DFT results

Crystal; Space group; Method; Result
Rb3Ag2UCl9; C2/m; r²SCAN+U; "first-neighbor distance r(Ag–Cl) 2.60 Å; first-neighbor distance r(U–Cl) 2.62 Å; first-neighbor distance r(Rb–Cl) 3.28 Å"
Cu3ZnGe; P-1; DFT-r2SCAN; "first-neighbor distance r(Cu–Ge) 2.46 Å; first-neighbor distance r(Cu–Zn) 2.50 Å"
SrAg5Sn7; Imm2; DFT-r2SCAN; "first-neighbor distance r(Ag–Sn) 2.87 Å; shortest Ag–Ag bond length 2.89 Å; shortest Sn–Sn bond length 2.93 Å; first-neighbor distance r(Sr–Sn) 3.39 Å"
La3HfSe6; Pnnm; r²SCAN+rVV10; "first-neighbor distance r(Hf–Se) 2.57 Å; first-neighbor distance r(La–Se) 2.95 Å"
CaCo2PtSi2; Imma; DFT-r2SCAN; "first-neighbor distance r(Co–Si) 2.26 Å; first-neighbor distance r(Pt–Si) 2.48 Å; first-neighbor distance r(Ca–Si) 3.00 Å"
Na2CrMoO4; P2/m; r²SCAN+U; "first-neighbor distance r(Cr–O) 2.03 Å; first-neighbor distance r(Mo–O) 2.14 Å; first-neighbor distance r(Na–O) 2.32 Å"
Zn4Ta2O9; P-3c1; DFT-r2SCAN; "first-neighbor distance r(Ta–O) 1.89 Å; first-neighbor distance r(Zn–O) 1.99 Å"
LaZn4Ga3; P4/mmm; DFT-r2SCAN; "shortest Ga–Ga bond length 2.45 Å; first-neighbor distance r(Zn–Ga) 2.55 Å; first-neighbor distance r(La–Ga) 3.28 Å"
Tl3WI2Cl6; P-1; r²SCAN+U+rVV10; "first-neighbor distance r(W–Cl) 2.28 Å; first-neighbor distance r(Tl–Cl) 3.10 Å; first-neighbor distance r(Tl–I) 3.43 Å"
PbGaPuO5; C2/c; r²SCAN+U; "first-neighbor distance r(Ga–O) 1.85 Å; first-neighbor distance r(Pu–O) 2.11 Å; first-neighbor distance r(Pb–O) 2.43 Å"
TlIn2IO8; Cmmm; DFT-r2SCAN; "first-neighbor distance r(I–O) 1.88 Å; first-neighbor distance r(Tl–O) 2.05 Å; first-neighbor distance r(In–O) 2.13 Å"
Sc4Ir2Pd; R-3m; DFT-r2SCAN; "first-neighbor distance r(Sc–Ir) 2.73 Å; first-neighbor distance r(Sc–Pd) 2.82 Å"